| Crystal | Symmetry | Case | Method | Remark | Total reaction energy per atom removed [eV] |
|---|---|---|---|---|---|
| fluorinated monoclinic HfO2(-111), with 18.3 F per nm² | - | reaction Hf* + 4 F* + H2(g) → Hf vacancy + HfHF3(g) + HF(g) at a top Hf atom (originally bonded to 6 F; already out on the surface, 6.3 Å from its lattice site), in a rebuilt form of the surface, 1.31 nm² cell | HSE06-D3(BJ)//r2SCAN+rVV10 | r2SCAN+rVV10 missed its lab check on which materials etch; the surface has many rebuilt forms, and lower ones may exist; the surface is metastable, as it has a lower form | 4.42 |
| bulk crystalline AlF3 | R-3c | etch reaction AlF3(s) + 3 iPrOH(g) → Al(OiPr)3(g) + 3 HF(g) | RPBE//r2SCAN+rVV10 | only r2SCAN+rVV10 has a lab check's verdict | 3.57 |